Simulation summary

Compound  Space group  Case  Method  Remark  Isotropic ²⁷Al hyperfine coupling a [MHz]  Axial ²⁷Al hyperfine coupling b (A∥ = a + 2b) [MHz]
wurtzite AlN  P63mc  Zn on Al's site next to interstitial H, charge +1, spin 1/2, about Cs symmetry, nucleus: Al with 4 N at 1.88 to 1.90 Å, 4.94 Å from the atom with the most spin, mean of 2 alike  HSE06  rough, as it's sensitive to the k-mesh; the isotropic part lacks core polarization  -6.30  1.67
θ-alumina  -  oxygen divacancy (V_O–V_O), charge +1, spin 1/2, on the O site with 3 Al at a mean 1.83 Å and the O site with 3 Al at a mean 1.79 Å, about C1 symmetry, nucleus: Al with 5 O at 1.84 to 1.98 Å, 3.32 Å from the atom with the most spin  PBEsol on HSE06 geometries  this charge is never the stable one; the isotropic part lacks core polarization  86.7  7.47
ordered Hf₀.₅Zr₀.₅O₂  Pc, #7  Si-Al pair (Si_Hf–Al_Zr), polar orthorhombic phase, Hf and Zr in alternate (001) planes, charge 0, spin 1/2, about C1 symmetry, nucleus: Al with 6 O at 1.91 to 2.12 Å, part of the defect, 4.34 Å from the atom with the most spin  r2SCAN on HSE06 geometries  a lower, rearranged state exists; the isotropic part lacks core polarization  -0.32  0.21